DFT results

With r2SCAN + a Boltzmann size-effect model, we obtain for LaCu2Si2 (I4/mmm) ((001) top surface, current along [100], single crystal with fully diffuse surfaces) (remark: not checked against measurements; its bulk resistivity comes from a calculation that missed its lab check) a resistivity of a 5 nm wide square wire at 295 K of 48.6 μΩ cm, a resistivity of a 10 nm wide square wire at 295 K of 30.5 μΩ cm and a resistivity of a 20 nm wide square wire at 295 K of 21.3 μΩ cm.